First-principles data

formula  case  method  remark  ¹⁷O QCC (C_Q) [MHz]
a-InGaZnO₄ obtained at a quenching rate of 3 K ps⁻¹  O atom (bonded to 2 Ga and 1 Zn; 3.14 Å from the defect) at an O vacancy holding one H (charge -1; as H on metal; the missing O was bonded to 1 In, 1 Ga and 1 Zn; nearest metals In at 1.7 Å, Ga at 1.8 Å, Zn at 2.1 Å, Zn at 2.8 Å and Ga at 3.1 Å)  HSE06 on r²SCAN geometries  such values missed their lab check; a learned potential made the glass; metals trap two of the electrons, and in HSE06 such forms are almost never as stable as charge +1  -4.73